Calculated properties

[DFT (PBEsol)] cubic Ca₂AgAu in Fm3̄m (remark: without LO-TO splitting): ω_max(Γ) = 205 cm^-1
[BLYP+U] monoclinic MgBi₂F₈ in C2/m: computed smallest valence-to-conduction band gap at the same k-point = 5.248 eV
[DFT (PBEsol)] rhombohedral BaMgS₂O₈ in R3̄: lowest zone-center optical phonon frequency (negative if imaginary) = 91.60 cm^-1, relative permittivity ε_r (electronic contribution, averaged over directions) = 2.805, polarization-averaged long-wavelength refractive index = 1.675, birefringence (n_e − n_o) = -0.034
[DFT (PBEsol)] tetragonal Y₃Pt₂Ga in P4/mmm: volume per atom = 21.1 Å³ per atom
[HSE06 hybrid DFT] orthorhombic ordered Al₀.₅Ga₀.₅N in Pmc2₁: computed smallest valence-to-conduction band gap at the same k-point = 4.387 eV
[r²SCAN+SOC] tetragonal VNb₂W₃ in P4/mmm: near-Fermi-level density of states (DOS, window half-width ≈ 0.2 eV) = 0.727 states/eV per atom
[DFT (PBEsol)] cubic Nb₆NiPt in Pm3̄: volume per atom = 16.4 Å³ per atom
[HSE06 hybrid DFT] hexagonal close-packed Al, +3.6% shear strain between [1-100] and [0001]: near-Fermi-level density of states (DOS, window half-width ≈ 0.2 eV) = 0.371 states/eV per atom, Fermi velocity averaged over the Fermi surface = 16.15 10⁵ m/s, τ_shear = 0.646 GPa